BaY2Te4 in Cmcm, orthorhombic by r2SCAN+rVV10 → mean Bader charge (Ba) 1.42 e, mean Bader charge (Y) 1.87 e, mean Bader charge (Te) -1.29 e
Ca2Au3Ga2 in Cmcm, orthorhombic by DFT-r2SCAN → states at the Fermi level 0.35 per eV per atom